DFT results

PBEsol gives a (101) slab of Mn2GeSe4 (space group I-42m) (thickness t = 15.2 Å) (remark: not the ground state) a work function of 5.27 eV.
r2SCAN predicts that the (11-20) surface of Mg3Y4Bi (space group R-3m) (5.3 Å film) has a work function of 3.52 eV.